{"formula": "Ca3Te2S", "sg": "#164", "xc": "r2SCAN and r2SCAN+rVV10", "ε_inf": 5.62, "ε_ion": 5.88, "refraction index": 2.37, "optical birefringence": 0.022, "reflectance in the transparent region below the gap": 0.165, "electronic polarizability [Å³ per formula unit]": 24.9}